First-principles data

formula; symmetry; functional; result
hexagonal Hf2TiMo3C6(11-21) slab; P63/mcm; r2SCAN; surface formation energy 3.0 J/m²
tetragonal KIr2B2; I4/mmm; r2SCAN; ΔE_f -0.3 eV atom⁻¹